First-principles data

PBEsol predicts that ZrRhCuSi2 (space group I-4m2) has a ρ0λ within the basal plane of 16.61 10⁻¹⁶ Ω m², an out-of-plane (c-axis) ρλ product of 15.88 10⁻¹⁶ Ω m², a Poisson's ratio (Voigt–Reuss–Hill average) of 0.316, a polycrystalline P-wave velocity of 6.279 km s⁻¹, an isotropic aggregate VS of 3.257 km s⁻¹ and a Debye temperature (elastic) of 445.1 K.

PBEsol gives Ti4Zn (space group I4/mmm) a ρ0λ within the basal plane of 8.143 10⁻¹⁶ Ω m², an out-of-plane (c-axis) ρλ product of 20.35 10⁻¹⁶ Ω m², a Poisson's ratio (Voigt–Reuss–Hill average) of 0.336, a polycrystalline P-wave velocity of 5.698 km s⁻¹, an isotropic aggregate VS of 2.834 km s⁻¹ and a Debye temperature (elastic) of 375.8 K.

PBEsol predicts that RuIr (space group P4/nmm) has a ρ0λ within the basal plane of 3.939 10⁻¹⁶ Ω m² and an out-of-plane (c-axis) ρλ product of 4.774 10⁻¹⁶ Ω m².

PBEsol gives Pd5Sn (space group R32) a ρ0λ within the basal plane of 9.157 10⁻¹⁶ Ω m², an out-of-plane (c-axis) ρλ product of 17.10 10⁻¹⁶ Ω m², a Poisson's ratio (Voigt–Reuss–Hill average) of 0.375, a polycrystalline P-wave velocity of 4.669 km s⁻¹, an isotropic aggregate VS of 2.090 km s⁻¹ and a Debye temperature (elastic) of 282.8 K.

PBEsol predicts that CaCoRuGe2 (space group I-4m2) has a ρ0λ within the basal plane of 16.86 10⁻¹⁶ Ω m², an out-of-plane (c-axis) ρλ product of 11.50 10⁻¹⁶ Ω m², a Poisson's ratio (Voigt–Reuss–Hill average) of 0.283, a polycrystalline P-wave velocity of 5.246 km s⁻¹, an isotropic aggregate VS of 2.884 km s⁻¹ and a Debye temperature (elastic) of 373.9 K.

r2SCAN predicts that LiNiTe2 (space group R-3m) has a ρ0λ within the basal plane of 11.20 10⁻¹⁶ Ω m² and an out-of-plane (c-axis) ρλ product of 18.25 10⁻¹⁶ Ω m².

PBEsol predicts that ZrTiAg (space group P4/nmm) has a ρ0λ within the basal plane of 11.57 10⁻¹⁶ Ω m², an out-of-plane (c-axis) ρλ product of 17.18 10⁻¹⁶ Ω m², a Poisson's ratio (Voigt–Reuss–Hill average) of 0.343, a polycrystalline P-wave velocity of 4.762 km s⁻¹, an isotropic aggregate VS of 2.326 km s⁻¹ and a Debye temperature (elastic) of 294.6 K.

r2SCAN predicts that TaHfC2 (space group R3m) has a ρ0λ within the basal plane of 10.11 10⁻¹⁶ Ω m² and an out-of-plane (c-axis) ρλ product of 26.02 10⁻¹⁶ Ω m².